Simulation summary

Ge2H6O2Te in Cmcm | rVV10 | lowest optical phonon at the zone centre (negative if imaginary) -61.34 cm⁻¹